Compound & Symmetry & Functional & Result \\
\hline
Pt$_3$Y$_8$PTe$_4$ & R-3m & r²SCAN+rVV10 & plasma energy 2.06 eV; v$_F$,rms 2.38 ×10⁵ m/s; ρ·λ 31.3 ×10⁻¹⁶ Ω m²; smallest principal plasma frequency 1.72 eV; maximum plasma frequency 2.60 eV; resistivity scaling figure of merit ρλ for the best axis 22.9 ×10⁻¹⁶ Ω m² \\
Zn$_6$Mg$_2$Ca & P6/mmm & r2SCAN & plasma energy 6.13 eV; v$_F$,rms 8.80 ×10⁵ m/s; ρ·λ 12.4 ×10⁻¹⁶ Ω m²; smallest principal plasma frequency 5.71 eV; maximum plasma frequency 6.91 eV; resistivity scaling figure of merit ρλ for the best axis 10.5 ×10⁻¹⁶ Ω m² \\
GaRuNiHf & F-43m & r2SCAN & plasma energy 4.28 eV; v$_F$,rms 4.16 ×10⁵ m/s; ρ·λ 12.2 ×10⁻¹⁶ Ω m²; transport spin polarization 36 % \\
Ga$_9$TiSc$_2$ & P4/mmm & r2SCAN & plasma energy 5.73 eV; v$_F$,rms 7.21 ×10⁵ m/s; ρ·λ 12.1 ×10⁻¹⁶ Ω m²; smallest principal plasma frequency 5.66 eV; maximum plasma frequency 5.77 eV; resistivity scaling figure of merit ρλ for the best axis 11.8 ×10⁻¹⁶ Ω m² \\
Bi$_4$PtRh & P2$_1$/c & r²SCAN+rVV10 & plasma energy 3.27 eV; v$_F$,rms 3.81 ×10⁵ m/s; ρ·λ 19.7 ×10⁻¹⁶ Ω m²; smallest principal plasma frequency 3.12 eV; maximum plasma frequency 3.46 eV; resistivity scaling figure of merit ρλ for the best axis 18.2 ×10⁻¹⁶ Ω m² \\
La$_5$Ge$_2$Te$_2$ & Cmce & r²SCAN+rVV10 & plasma energy 1.82 eV; v$_F$,rms 2.21 ×10⁵ m/s; ρ·λ 35.2 ×10⁻¹⁶ Ω m²; smallest principal plasma frequency 1.64 eV; maximum plasma frequency 2.03 eV; resistivity scaling figure of merit ρλ for the best axis 30.2 ×10⁻¹⁶ Ω m² \\
InPd$_2$Ho$_2$ & P4/mbm & r2SCAN & plasma energy 3.75 eV; v$_F$,rms 4.94 ×10⁵ m/s; ρ·λ 19.0 ×10⁻¹⁶ Ω m²; smallest principal plasma frequency 3.33 eV; maximum plasma frequency 4.48 eV; resistivity scaling figure of merit ρλ for the best axis 14.7 ×10⁻¹⁶ Ω m² \\
CaScRh4 & F-43m & r2SCAN & plasma energy 4.64 eV; v$_F$,rms 4.74 ×10⁵ m/s; ρ·λ 11.4 ×10⁻¹⁶ Ω m² \\
Ga$_3$V$_4$Nb$_2$C$_3$ & C2/c & r2SCAN & plasma energy 3.01 eV; v$_F$,rms 2.76 ×10⁵ m/s; ρ·λ 16.4 ×10⁻¹⁶ Ω m²; smallest principal plasma frequency 1.83 eV; maximum plasma frequency 3.46 eV; resistivity scaling figure of merit ρλ for the best axis 12.8 ×10⁻¹⁶ Ω m² \\
La$_4$Sb$_2$AsS & P2/m & r²SCAN+rVV10 & plasma energy 3.15 eV; v$_F$,rms 6.39 ×10⁵ m/s; ρ·λ 31.8 ×10⁻¹⁶ Ω m²; smallest principal plasma frequency 3.10 eV; maximum plasma frequency 3.20 eV; resistivity scaling figure of merit ρλ for the best axis 30.7 ×10⁻¹⁶ Ω m² \\
La2IrGa8 & P4/mmm & r2SCAN & plasma energy 4.75 eV; v$_F$,rms 7.15 ×10⁵ m/s; ρ·λ 16.3 ×10⁻¹⁶ Ω m²; smallest principal plasma frequency 2.90 eV; maximum plasma frequency 5.45 eV; resistivity scaling figure of merit ρλ for the best axis 12.6 ×10⁻¹⁶ Ω m² \\
Fe2VGe & Fm-3m & r2SCAN & plasma energy 3.66 eV; v$_F$,rms 4.29 ×10⁵ m/s; ρ·λ 16.8 ×10⁻¹⁶ Ω m² \\
AlW$_3$V$_8$ & R3m & r2SCAN & plasma energy 2.97 eV; v$_F$,rms 2.12 ×10⁵ m/s; ρ·λ 14.5 ×10⁻¹⁶ Ω m²; smallest principal plasma frequency 2.75 eV; maximum plasma frequency 3.08 eV; resistivity scaling figure of merit ρλ for the best axis 13.9 ×10⁻¹⁶ Ω m² \\
ZrLa$_3$Sb$_5$ & P6$_3$/mcm & r²SCAN+rVV10 & plasma energy 3.04 eV; v$_F$,rms 4.98 ×10⁵ m/s; ρ·λ 34.5 ×10⁻¹⁶ Ω m²; smallest principal plasma frequency 1.77 eV; maximum plasma frequency 4.64 eV; resistivity scaling figure of merit ρλ for the best axis 18.5 ×10⁻¹⁶ Ω m² \\
CoMn$_2$Mo & Fm-3m & r2SCAN & plasma energy 3.85 eV; v$_F$,rms 4.19 ×10⁵ m/s; ρ·λ 14.9 ×10⁻¹⁶ Ω m²; transport spin polarization 52 % \\
NiPdAu & P4/nmm & r2SCAN & plasma energy 6.31 eV; v$_F$,rms 6.54 ×10⁵ m/s; ρ·λ 9.24 ×10⁻¹⁶ Ω m²; smallest principal plasma frequency 5.91 eV; maximum plasma frequency 6.50 eV; resistivity scaling figure of merit ρλ for the best axis 8.35 ×10⁻¹⁶ Ω m² \\
Zn$_2$Pd$_2$Y & I4/mmm & r2SCAN & plasma energy 5.69 eV; v$_F$,rms 7.18 ×10⁵ m/s; ρ·λ 11.7 ×10⁻¹⁶ Ω m²; smallest principal plasma frequency 5.23 eV; maximum plasma frequency 5.91 eV; resistivity scaling figure of merit ρλ for the best axis 10.8 ×10⁻¹⁶ Ω m² \\
In$_2$La$_6$Ge & P-62m & r2SCAN & plasma energy 1.80 eV; v$_F$,rms 2.41 ×10⁵ m/s; ρ·λ 39.6 ×10⁻¹⁶ Ω m²; smallest principal plasma frequency 1.54 eV; maximum plasma frequency 2.23 eV; resistivity scaling figure of merit ρλ for the best axis 26.0 ×10⁻¹⁶ Ω m² \\
ordered Zr$_{1.5}$Ti$_{0.5}$Sb & Immm & r2SCAN & plasma energy 2.18 eV; v$_F$,rms 3.38 ×10⁵ m/s; ρ·λ 38.7 ×10⁻¹⁶ Ω m²; smallest principal plasma frequency 2.10 eV; maximum plasma frequency 2.27 eV; resistivity scaling figure of merit ρλ for the best axis 38.2 ×10⁻¹⁶ Ω m² \\
ordered In$_{0.1875}$Ga$_{0.75}$Al$_{0.0625}$ & P4/mmm & r2SCAN & plasma energy 8.08 eV; v$_F$,rms 11.4 ×10⁵ m/s; ρ·λ 9.16 ×10⁻¹⁶ Ω m²; smallest principal plasma frequency 5.64 eV; maximum plasma frequency 9.05 eV; resistivity scaling figure of merit ρλ for the best axis 7.44 ×10⁻¹⁶ Ω m² \\
Fe$_5$Mn$_5$Si$_6$ & Amm2 & r2SCAN & plasma energy 3.05 eV; v$_F$,rms 2.99 ×10⁵ m/s; ρ·λ 20.6 ×10⁻¹⁶ Ω m²; smallest principal plasma frequency 2.62 eV; maximum plasma frequency 3.52 eV; resistivity scaling figure of merit ρλ for the best axis 15.8 ×10⁻¹⁶ Ω m² \\
Zn$_{17}$ScSr & R3m & r2SCAN & plasma energy 3.91 eV; v$_F$,rms 6.03 ×10⁵ m/s; ρ·λ 20.9 ×10⁻¹⁶ Ω m²; smallest principal plasma frequency 3.64 eV; maximum plasma frequency 4.05 eV; resistivity scaling figure of merit ρλ for the best axis 19.5 ×10⁻¹⁶ Ω m² \\
ZnPt$_9$Fe$_2$ & P4/mmm & r2SCAN & plasma energy 4.02 eV; v$_F$,rms 3.49 ×10⁵ m/s; ρ·λ 11.5 ×10⁻¹⁶ Ω m²; smallest principal plasma frequency 3.72 eV; maximum plasma frequency 4.17 eV; resistivity scaling figure of merit ρλ for the best axis 10.4 ×10⁻¹⁶ Ω m² \\
Ir$_2$BaP$_2$ & I4/mmm & r2SCAN & plasma energy 4.34 eV; v$_F$,rms 5.45 ×10⁵ m/s; ρ·λ 15.1 ×10⁻¹⁶ Ω m²; smallest principal plasma frequency 4.15 eV; maximum plasma frequency 4.43 eV; resistivity scaling figure of merit ρλ for the best axis 14.4 ×10⁻¹⁶ Ω m² \\
ZnIrAsO6 & P-31c & r2SCAN & plasma energy 0.51 eV; v$_F$,rms 1.42 ×10⁵ m/s; ρ·λ 285 ×10⁻¹⁶ Ω m²; smallest principal plasma frequency 0.09 eV; maximum plasma frequency 0.63 eV; resistivity scaling figure of merit ρλ for the best axis 193 ×10⁻¹⁶ Ω m² \\
GaSc$_6$P$_2$Se$_3$ & C2/m & r2SCAN & plasma energy 2.96 eV; v$_F$,rms 4.68 ×10⁵ m/s; ρ·λ 28.2 ×10⁻¹⁶ Ω m²; smallest principal plasma frequency 2.55 eV; maximum plasma frequency 3.16 eV; resistivity scaling figure of merit ρλ for the best axis 25.2 ×10⁻¹⁶ Ω m² \\
Pd$_{12}$Ca$_2$Si$_7$ & P-3 & r2SCAN & plasma energy 2.75 eV; v$_F$,rms 3.64 ×10⁵ m/s; ρ·λ 26.1 ×10⁻¹⁶ Ω m²; smallest principal plasma frequency 2.34 eV; maximum plasma frequency 3.41 eV; resistivity scaling figure of merit ρλ for the best axis 16.7 ×10⁻¹⁶ Ω m² \\
IrMn$_2$Si & F-43m & r2SCAN & plasma energy 3.18 eV; v$_F$,rms 2.88 ×10⁵ m/s; ρ·λ 14.9 ×10⁻¹⁶ Ω m² \\
CdPdSm & P-62m & r2SCAN & plasma energy 3.32 eV; v$_F$,rms 3.65 ×10⁵ m/s; ρ·λ 18.0 ×10⁻¹⁶ Ω m²; smallest principal plasma frequency 2.77 eV; maximum plasma frequency 4.20 eV; resistivity scaling figure of merit ρλ for the best axis 11.5 ×10⁻¹⁶ Ω m² \\
ZnPt$_2$La & R-3m & r2SCAN & plasma energy 4.55 eV; v$_F$,rms 7.48 ×10⁵ m/s; ρ·λ 18.8 ×10⁻¹⁶ Ω m²; smallest principal plasma frequency 3.29 eV; maximum plasma frequency 5.06 eV; resistivity scaling figure of merit ρλ for the best axis 15.7 ×10⁻¹⁶ Ω m² \\
VMn$_2$S$_6$ & C2/m & r²SCAN+rVV10 & plasma energy 1.94 eV; v$_F$,rms 2.43 ×10⁵ m/s; ρ·λ 35.2 ×10⁻¹⁶ Ω m²; smallest principal plasma frequency 0.19 eV; maximum plasma frequency 2.49 eV; resistivity scaling figure of merit ρλ for the best axis 22.1 ×10⁻¹⁶ Ω m² \\
ordered YRh$_2$Ga$_{1.5}$Al$_{0.5}$ & P-4m2 & r2SCAN & plasma energy 4.32 eV; v$_F$,rms 5.29 ×10⁵ m/s; ρ·λ 14.5 ×10⁻¹⁶ Ω m²; smallest principal plasma frequency 3.63 eV; maximum plasma frequency 4.63 eV; resistivity scaling figure of merit ρλ for the best axis 12.5 ×10⁻¹⁶ Ω m² \\